Calculations on tetragonal LaRhAs in I41md, no. 109 with r²SCAN yield a highest phonon energy of 30 meV. With PBEsol + spin-orbit coupling, we obtain for cubic Sr3Ir4Ga4 in I-43m, no. 217 a highest phonon energy of 34 meV. With r²SCAN, we obtain for cubic Ca3Ir4Ge4 in I-43m, no. 217 a highest phonon energy of 39 meV. Calculations on tetragonal ZrNi2Si2 in I4/mmm, no. 139 with r²SCAN yield a highest phonon energy of 61 meV. Calculations on Ta3W in P4/mmm with PBEsol + spin-orbit coupling yield a highest phonon energy of 23 meV. Calculations on hole transport in cubic ordered Mg0.125Zn0.875Se in F-43m, no. 216 with PBEsol on HSE06 bands + spin-orbit coupling yield a highest phonon energy of 39 meV. With r²SCAN, we obtain for cubic BaPt2 in Fd-3m, no. 227 a highest phonon energy of 20 meV. With r²SCAN, we obtain for Ti2GeSi3 in Pmmn a highest phonon energy of 52 meV. Calculations on trigonal PrAl2Si2 in P-3m1, no. 164 with r²SCAN yield a highest phonon energy of 47 meV. Calculations on LaIr2Si2 in P4/nmm with PBEsol + spin-orbit coupling yield a highest phonon energy of 52 meV. With PBEsol + spin-orbit coupling, we obtain for ReB2-type osmium diboride a highest phonon energy of 94 meV. With PBEsol + spin-orbit coupling, we obtain for Ti7TaC8 in Fm-3m a highest phonon energy of 97 meV. Calculations on ZrTiTe4 in P2/m with r²SCAN yield a highest phonon energy of 31 meV. With PBEsol + spin-orbit coupling, we obtain for hexagonal ZrPtAl in P-62m, no. 189 a highest phonon energy of 42 meV. Calculations on orthorhombic Y3MgIn2 in Cmmm, no. 65 with r²SCAN yield a highest phonon energy of 31 meV. With PBEsol on HSE06 bands + spin-orbit coupling, we obtain for hole transport in zinc-blende gallium nitride in F-43m, no. 216 a highest phonon energy of 91 meV. With PBEsol on HSE06 bands, we obtain for hole transport in rutile germanium dioxide a highest phonon energy of 102 meV. With r²SCAN, we obtain for V4AlC3 MAX phase a highest phonon energy of 93 meV. With r²SCAN, we obtain for hexagonal CaZnGe in P-6m2, no. 187 a highest phonon energy of 31 meV. Calculations on hexagonal LaPdSn in P-62m, no. 189 with r²SCAN yield a highest phonon energy of 21 meV. Calculations on SrAu4Cd2 in I4/mmm with r²SCAN yield a highest phonon energy of 23 meV. Calculations on NdRh2P2 in P4/nmm with r²SCAN yield a highest phonon energy of 50 meV. Calculations on C15 LaNi2 in Fd-3m with r²SCAN yield a highest phonon energy of 27 meV. With PBEsol + spin-orbit coupling, we obtain for Hf2AlN MAX phase in P63/mmc, no. 194 a highest phonon energy of 70 meV.